Calculated properties

Al0.67Sc0.33N:Zn,Si (8.33 and 8.33 cat%, respectively), layered hexagonal structure with the layers fixed flat, zero pressure, one Al24Sc16Si4Zn4N48 SQS by DFT (LDA) (remark: not checked against measurements) → a-axis length 3.405 Å, c-axis length 4.247 Å
clean NiSi(010) (Pnma setting, b the shortest axis), surface Si atom (bonded to 4 Ni and Si, and to Zr of the adsorbate; 0.2 Å above the adsorbate-free surface's top heavy atom) beside intact adsorbed Zr(NMe2)4, areal coverage of 0.44 per square nanometer by r2SCAN on r2SCAN+rVV10 geometries (remark: the thin slab distorts; the surface is metastable, as it has a lower form; partly dissociated, with a bond stretched by over 18%) → Si Bader charge (ground state) 0.00 e, QTAIM charge of Si in the presence of the core hole, including the hole's charge -0.69 e
adsorbate-free Rh (111) facet, Br atom (bonded to Ti, and to 2 Rh of the surface; one of 2 alike) of intact adsorbed TiBr4, areal coverage of 1.01 per square nanometer by r2SCAN+rVV10 (remark: partly dissociated, with a bond stretched by over 18%) → bond distance R(Br–Ti) 2.69 Å, shortest Br–Rh bond length to the surface 2.54 Å, longest Br–Rh(surf) bond length 2.75 Å, perpendicular height above the outermost heavy atom of the adsorbate-free substrate 2.3 Å
TiTaN2 [I41/amd, tetragonal], vacancy-mediated iron diffusion, ordered alloy, substitutional on the N site, paired with a N vacancy by PBEsol on r2SCAN geometries (remark: not checked against measurements; activation energies built on it missed their lab check) → migration energy along [010] 2.14 eV, E_m (3D), upper bound 2.22 eV, maximum saddle-point energy of the dopant-moving jumps, with the lowest dopant–vacancy pair as zero 0.93 eV